According to PBEsol+DMFT, a slab model of the (001) surface of Mn3P (ca. 9 Å thick, outermost manganese exchanged for chromium) has a maximum PM-phase persistent d-shell moment of 2.847 μB and an instantaneous d-shell moment (maximum over sites) of 3.156 μB.